Calculated properties

crystal	system	method	remark	total ionization cross section at an incident electron energy of 10 eV [Å²]	total ionization cross section at an incident electron energy of 12 eV [Å²]	total ionization cross section at an incident electron energy of 15 eV [Å²]	total ionization cross section at an incident electron energy of 20 eV [Å²]	total ionization cross section at an incident electron energy of 30 eV [Å²]	total ionization cross section at an incident electron energy of 50 eV [Å²]
gaseous WBr5	name: tungsten pentabromide	binary-encounter-Bethe (BEB) theory on G0W0 levels//ωB97X-D3(BJ)	not checked against measurements	0.164	1.81	6.38	13.4	21.4	26.5
gaseous SnHMe	name: hydrido(methyl)tin	binary-encounter-Bethe (BEB) theory on G0W0 levels//ωB97X-D3(BJ)	not checked against measurements	0.482	1.34	2.61	4.84	7.35	8.69